First-principles data

Crystal  Theory  Remark  Minimum energy thermochemically required for the reaction at 0 K [eV]
RuCl(CO)₄ + Cl⁺ + 2e⁻ channel in the electron ionization of gas-phase RuCl₂(CO)₄  B2GP-PLYP-D3(BJ)//ωB97X-D3(BJ)  not checked against measurements  15.94
the gas-phase ion-pair formation e⁻ + MnO(OH)2 → MnO(OH)⁺ + OH⁻ + e⁻  CCSD(T)//ωB97X-D3(BJ)  not checked against measurements; some of this molecule's thresholds have a large triples correction; spin-contaminated  10.99